With r2SCAN+rVV10, we obtain for C<sub>6</sub>H<sub>10</sub>N<sub>8</sub>O<sub>8</sub>Zn<sub>3</sub> (space group P2<sub>1</sub>/c, no. 14) a CBM effective mass of 8.40 m_e. Calculations on Rb<sub>3</sub>La<sub>3</sub>PaSe<sub>8</sub> (space group R-3m, no. 166) with r2SCAN+rVV10 yield a CBM effective mass of 1.90 m_e. With DFT-r2SCAN, we obtain for K<sub>4</sub>Pb<sub>3</sub>O<sub>8</sub> (space group R-3m, no. 166) a CBM effective mass of 0.41 m_e. Calculations on FeZrF<sub>6</sub> (space group P-1, no. 2) with r2SCAN+U yield a CBM effective mass of 9.80 m_e. With DFT-r2SCAN, we obtain for ZnAu<sub>2</sub>F<sub>8</sub> (space group P2<sub>1</sub>/c, no. 14) a CBM effective mass of 1.70 m_e. Calculations on CsTlAs (space group C2/m) with r2SCAN+rVV10 yield a CBM effective mass of 0.24 m_e. Calculations on Cu<sub>2</sub>ZnSiSe<sub>4</sub> (space group I-42m, no. 121) with DFT-r2SCAN yield a CBM effective mass of 0.14 m_e. Calculations on K3Hg2SbO6 (space group C2/m) with DFT-r2SCAN yield a CBM effective mass of 0.52 m_e. With DFT-r2SCAN, we obtain for Sr<sub>2</sub>(CN<sub>2</sub>)BrCl (space group Cm, no. 8) a CBM effective mass of 0.47 m_e. With r2SCAN+rVV10, we obtain for NaDyIn2Cl6 (space group R3) a CBM effective mass of 0.82 m_e. With r2SCAN+U+rVV10, we obtain for NiReF<sub>6</sub> (space group P-1, no. 2) a CBM effective mass of 7.30 m_e. With DFT-r2SCAN, we obtain for BaLaZnRuO<sub>6</sub> (space group P1, no. 1) a CBM effective mass of 4.50 m_e. Calculations on CeYTe<sub>3</sub> (space group Cmcm, no. 63) with r2SCAN+rVV10 yield a CBM effective mass of 0.59 m_e. With DFT-r2SCAN, we obtain for MgSc<sub>2</sub>F<sub>8</sub> (space group C2/m, no. 12) a CBM effective mass of 7.30 m_e. With r2SCAN+rVV10, we obtain for C<sub>10</sub>H<sub>18</sub>N<sub>2</sub>S<sub>2</sub> (space group C2/c, no. 15) a CBM effective mass of 2.60 m_e. Calculations on RuTa<sub>2</sub>(P<sub>2</sub>O<sub>7</sub>)<sub>3</sub> (space group P2<sub>1</sub>/c, no. 14) with DFT-r2SCAN yield a CBM effective mass of 4.60 m_e. With r2SCAN+rVV10, we obtain for Cs<sub>3</sub>LaHo<sub>2</sub>Se<sub>6</sub> (space group C2/m, no. 12) a CBM effective mass of 0.51 m_e. Calculations on C<sub>6</sub>H<sub>6</sub>CdCl<sub>2</sub>N<sub>4</sub> (space group P2<sub>1</sub>/c, no. 14) with r2SCAN+rVV10 yield a CBM effective mass of 28.00 m_e. With r2SCAN+rVV10, we obtain for KRhHCl<sub>6</sub> (space group P1, no. 1) a CBM effective mass of 2.10 m_e. Calculations on ordered FrGa<sub>0.5</sub>Al<sub>0.5</sub>Se<sub>2</sub> (space group C2, no. 5) with r2SCAN+rVV10 yield a CBM effective mass of 0.30 m_e. With r2SCAN+rVV10, we obtain for C<sub>28</sub>H<sub>20</sub>Br<sub>2</sub>HgN<sub>8</sub>O<sub>2</sub> (space group P-1, no. 2) a CBM effective mass of 6.20 m_e. With r2SCAN+rVV10, we obtain for NaPb<sub>2</sub>CeTe<sub>4</sub> (space group P2/m, no. 10) a CBM effective mass of 5.90 m_e. Calculations on Ba<sub>8</sub>RhP<sub>3</sub>Br<sub>4</sub> (space group R-3m, no. 166) with r2SCAN+rVV10 yield a CBM effective mass of 1.00 m_e. With r2SCAN+U, we obtain for Sr<sub>3</sub>LaMn<sub>2</sub>W<sub>2</sub>O<sub>12</sub> (space group P1, no. 1) a CBM effective mass of 3.20 m_e. With DFT-r2SCAN, we obtain for Na2Pd3O4 (space group Immm) a CBM effective mass of 2.10 m_e. Calculations on SrAgCrSe<sub>3</sub> (space group P2<sub>1</sub>/m, no. 11) with DFT-r2SCAN yield a CBM effective mass of 1.40 m_e. Calculations on Ba<sub>2</sub>BiScS<sub>5</sub> (space group Cmc2<sub>1</sub>, no. 36) with r2SCAN+rVV10 yield a CBM effective mass of 1.10 m_e. With r2SCAN+rVV10, we obtain for LiBaLaTe<sub>3</sub> (space group Cmcm, no. 63) a CBM effective mass of 0.51 m_e. Calculations on K<sub>2</sub>TaSbO<sub>6</sub> (space group Fm-3m, no. 225) with DFT-r2SCAN yield a CBM effective mass of 0.37 m_e. Calculations on ZnMnIn2O6 (space group R3) with r2SCAN+U yield a CBM effective mass of 1.60 m_e. With r2SCAN+rVV10, we obtain for C<sub>22</sub>H<sub>32</sub>S<sub>4</sub> (space group P-1, no. 2) a CBM effective mass of 4.90 m_e. With DFT-r2SCAN, we obtain for MgCdSnO<sub>4</sub> (space group Imma, no. 74) a CBM effective mass of 0.27 m_e.